Crystal	Symmetry	System	Functional	Remark	Result
Ba3P4 (110) with a Th3P4 (100) overlayer	-	-	r2SCAN+rVV10	-	work of separation 1.11 J/m²; shortest distance across 2.91 Å; interface dipole 0.873 eV
Fm-3m RbI(100) on P63/mmc Li3P(0001)	-	-	r2SCAN+rVV10	-	work of separation 0.244 J/m²; shortest distance across 2.86 Å; interface dipole -0.328 eV
Cmcm Ta3N5(001) on R-3 CaSnF6(01-12)	-	-	r2SCAN+rVV10	-	work of separation 1.04 J/m²; shortest distance across 2.05 Å; interface dipole -0.447 eV
rhombohedral GeTe (11-20) with a CuTe (001) overlayer	-	-	r2SCAN+rVV10	-	shortest distance across 3.60 Å; interface dipole -0.137 eV
K2S (111)/Si (100) interface, fit 2	-	-	r2SCAN+rVV10 with HSE06 band edges	-	valence offset (film less substrate) -1.96 eV; conduction offset (film less substrate) 0.276 eV
ML MoSe2 on a Rh (111) electrode	-	-	r2SCAN+rVV10 with HSE06 band edges	this method failed a lab check: a barrier's change between two contacts, against spectra	electron barrier 0.920 eV; hole barrier 0.885 eV
BaMg5Tl2	Immm, #71	(103)-oriented surface	r2SCAN	-	surface energy 0.66 J/m2
Cu3FeS4	I-42m	-	r2SCAN	-	shear modulus 22 GPa; Young's modulus 61 GPa
Pb (111) on a wurtzite-type BeO (10−10) substrate	-	-	r2SCAN+rVV10 with HSE06 band edges	-	electron barrier 4.79 eV
AlP (110) with a Zn2PN3 (100) overlayer	-	-	r2SCAN+rVV10	-	work of separation 1.16 J/m²; shortest distance across 1.79 Å; interface dipole -1.23 eV
Ni3Si/Ge (110)	-	-	r2SCAN	-	interface energy 0.720 J/m²
Si (111) with a GdNbO4 (110) overlayer, fit 3	-	-	r2SCAN+rVV10	-	shortest distance across 1.70 Å